Computed values

half-Heusler LiMgBi [F-43m]; r2SCAN+rVV10; formation energy -0.5 eV atom⁻¹
monoclinic BaGa2O4 (barium gallate) [Cm]; hybrid DFT (HSE06); computed electronic band gap 4.9 eV